{"compound": "InGaZnO4 quenched into the amorphous state at 3 K ps⁻¹", "system": "Ga atom (with a share of the trapped electrons; neighbours O at 1.89, 1.89 and 1.99 Å; nearest metal Zn at 2.50 Å; 1.43 Å from the defect) at an O vacancy holding one H (charge -1; as H on metal; the missing O was bonded to 2 Ga and 1 Zn; nearest metals Zn at 1.4 Å, Ga at 1.4 Å, Ga at 2.0 Å, Zn at 3.4 Å and Zn at 3.7 Å)", "method": "r2SCAN ΔSCF", "remark": "not checked against measurements; a learned potential made the glass; it may ionize in a larger cell; metals trap two of the electrons, and in HSE06 such forms are almost never as stable as charge +1; without the cell's charged background, about 0.2 eV higher per unit of positive charge", "ΔEB(Ga 2p) with respect to the pristine-film Ga average [eV]": -0.83}
{"compound": "amorphous Ga2O3", "system": "Ga atom (neighbours O at 1.85, 1.86 and 1.88 Å; H at 1.59 Å; nearest metal Ga at 3.03 Å; 1.59 Å from the defect) at an O vacancy holding one H (charge -1; as H on metal; the missing O was bonded to 3 Ga; nearest metals Ga at 1.3 Å, Ga at 1.8 Å, Ga at 2.5 Å, Ga at 3.0 Å and Ga at 3.1 Å)", "method": "LAK ΔSCF on r2SCAN geometries", "remark": "not checked against measurements; a learned potential made the glass; metals trap two of the electrons, and in HSE06 such forms are almost never as stable as charge +1; without the cell's charged background, about 0.2 eV higher per unit of positive charge", "ΔEB(Ga 2p) with respect to the pristine-film Ga average [eV]": 0.22}